Simulation summary

the Co-substituted (112)[1-10] STGB (Si site) of C11b MoSi2 (solute coverage 1.22 atoms/nm²) was studied in DFT-PBEsol (remark: not checked against measurements), where its segregation energy from the same sort of site in bulk MoSi2 (negative if bound) (most stable site) equals -1.43 eV.